1. NiAl in Pm-3m, cubic, Ti-O pair (Ti on Al's site and O off-centre on a vacant Ni site), CsCl-type, supercell with 108 lattice sites, 1.97 Å apart after relaxation, sites 2.48 Å apart in the perfect lattice, 3 host neighbours in common, O next to 3 Al and 1 Ni atoms: DFT-r2SCAN relaxation volume change ΔV_rel on pairing -0.2 Å3, greatest distance moved by a host atom 0.30 Å, QTAIM atomic charge q(Ti) 1.47 e, minimum Ti-Ni distance 2.51 Å, off-center displacement of Ti 0.11 Å, QTAIM atomic charge q(O) -1.58 e
2. Ru in P63/mmc, hexagonal, H-O pair (interstitial H and interstitial O), supercell of 96 sites, d(H–O) = 4.14 Å, no host neighbors in common, CN(H–Ru) = 6, CN(O–Ru) = 4: DFT-r2SCAN relaxation volume change ΔV_rel on pairing -0.1 Å3, greatest distance moved by a host atom 0.38 Å, QTAIM atomic charge q(H) -0.20 e, minimum H-Ru distance 1.92 Å, QTAIM atomic charge q(O) -0.96 e, minimum O-Ru distance 1.88 Å